Computed values

1. C10H11NO2S (P-1): r2SCAN+rVV10 hole mass (at 20° from the normal to the ac plane) 2.6 m_e, hole mass (at 11° from [1−11]) 5.8 m_e
2. V6AlSb (Pm-3): DFT-r2SCAN permittivity at 633 nm (ε1) -1.0, permittivity at 633 nm (ε2) 31